DFT results

With DD-RSH-CAM, we obtain for a B-on-Mo substitution in 3R-molybdenum disulfide [R3m] a d_NN(B–S) at q = 0 of 1.90 Å, a magnitude of the B displacement from its lattice site for defect charge 0 of 0.97 Å, a d_NN(B–S) at q = -1 of 1.90 Å and a magnitude of the B displacement from its lattice site for defect charge -1 of 0.93 Å.
With r2SCAN-D4/SMD//B3LYP-D4 with 12 explicit outer waters, we obtain for the aqueous-phase complexation reaction NbO(OH)3(H2O)2 + C6H6O2 ⇌ NbO(C6H5O2)(OH)2(H2O) + 2 H2O (ligand, in any protonation state: catecholate) (remark: not checked against measurements, and ωB97M-V/SMD's mean absolute error on binding constants is 1.8 log units) a decadic logarithm of K_eq at 25 °C of 5.0.